According to DFT-LDA, TaPI in P3m1 (remark: doubtful: it includes the strain energy of another functional's geometry) has an E − E(P-6m2 order, 30% unlike pairs) of -207.6 meV per atom.
According to PBE+D3(BJ), NbSeTe in P-6m2 (P-6m2 order with 35% unlike pairs) has an E − E(P-6m2 order, 30% unlike pairs) of -1.137 meV per atom.
According to DFT-LDA, NbSSe in P-3m1 (P-3m1 order with 10% unlike pairs) (remark: doubtful: it includes the strain energy of another functional's geometry) has an E − E(P-6m2 order, 30% unlike pairs) of -7.559 meV per atom.